First-principles data

| compound | functional | remark | rate per path of hopping along the step's foot (25 °C) [s⁻¹] | rate per path of hopping along the step's foot (100 °C) [s⁻¹] | rate per path of hopping along the step's foot (250 °C) [s⁻¹] | rate per path of hopping along the step's foot (400 °C) [s⁻¹] |
|---|---|---|---|---|---|---|
| a single Ru adatom at an A step (with a square microfacet), with Sn in every third site of its edge, of Ru(0001) | transition-state theory on RPBE with PBEsol's prefactor | the same calculation in r2SCAN+rVV10 missed its lab check on barriers; the adatom is metastable, as it's lower once it enters or rearranges the surface; functionals disagree on its spin; the added element's arrangement is assumed | 1.1e-10 | 4.1e-06 | 0.69 | 540 |